DFT results

Q: What does DFT-PBEsol give for Al₅As₂P₂Sb (I-4m2) (remark: doubtful)?
A: The one-third of the trace of the high-frequency dielectric tensor is 9.713 and the isotropically averaged refractive index n(λ → ∞) is 3.116.

Q: What does DFT-PBEsol give for barium strontium scandium oxide (Ba₂SrSc₄O₉) (R-3m)?
A: The one-third of the trace of the high-frequency dielectric tensor is 4.674, the isotropically averaged refractive index n(λ → ∞) is 2.162 and the signed birefringence (nε − nω) is 0.079.